Calculated properties

We ran PBE on Pb2SnTiO6 (lead tin titanium oxide) [No. 99] (+2.4% uniaxial strain along [110]) and found that its mean electron mass is 0.54 m_e.
We ran PBE on CsH2AsO4 [No. 11] (+1% uniaxial strain along [100], other dimensions held) and found that its mean electron mass is 0.56 m_e.
We ran LDA on Sc2Ge2Te5 [P-3m1] (-3% biaxial strain in the (0001) plane, other dimensions held) and found that its mean electron mass is 0.54 m_e.
When Ga2AlN3 [P3m1] (at 3 GPa) is calculated with PW91, the mean electron mass is 0.24 m_e.